Computed values

[vdW-DF-C09] nickel monoaluminide(100) surface (No. 12), slab thickness = 16.0 Å: density of states within about 0.2 eV of the Fermi energy = 0.575 states/eV per atom
[LDA (VWN)] orthorhombic SnTi3(001) surface, slab thickness = 9.5 Å: density of states within about 0.2 eV of the Fermi energy = 1.447 states/eV per atom
[WC] dicalcium nitride (No. 166): density of states within about 0.2 eV of the Fermi energy = 0.295 states/eV per atom, mean carrier speed at the Fermi energy = 4.652 10⁵ m/s
[PBE] CMoNTa(11-20) surface (No. 156), slab thickness = 8.8 Å (remark: doubtful): density of states within about 0.2 eV of the Fermi energy = 0.370 states/eV per atom
[r2SCAN] vanadium dioxide, (100) slab, thickness ≈ 9 Å, S substituted for the outermost O: density of states within about 0.2 eV of the Fermi energy = 0.280 states/eV per atom, spin polarization P close to the Fermi level = 75.88 %, largest single-site spin moment (m_max) = 1.137 Bohr magnetons
[PBEsol] Nd2CuO4 (I4/mmm), (100) surface, 5.8 Å film: density of states within about 0.2 eV of the Fermi energy = 1.283 states/eV per atom, spin polarization P close to the Fermi level = 92.75 %, largest single-site spin moment (m_max) = 2.760 Bohr magnetons
[PBE] BaLu2Zr(11-20) surface (No. 187), slab thickness = 3.5 Å: density of states within about 0.2 eV of the Fermi energy = 1.623 states/eV per atom
[PBEsol] L11 CoPt (R-3m), (11-20) surface, 5.3 Å film: density of states within about 0.2 eV of the Fermi energy = 1.297 states/eV per atom, spin polarization P close to the Fermi level = -71.93 %, largest single-site spin moment (m_max) = 1.999 Bohr magnetons
[LDA] AgPt2Zn (No. 123): density of states within about 0.2 eV of the Fermi energy = 0.346 states/eV per atom, mean carrier speed at the Fermi energy = 8.998 10⁵ m/s
[PBEsol] FeNiB (Ima2), (010) surface, 10.0 Å film: density of states within about 0.2 eV of the Fermi energy = 0.787 states/eV per atom, spin polarization P close to the Fermi level = -43.55 %, largest single-site spin moment (m_max) = 2.406 Bohr magnetons
[r2SCAN] palladium diselenide(001) surface (No. 205), slab thickness = 12.7 Å: density of states within about 0.2 eV of the Fermi energy = 0.389 states/eV per atom
[PBE] NbW (Cmmm), (100) surface, 11.3 Å film: density of states within about 0.2 eV of the Fermi energy = 1.201 states/eV per atom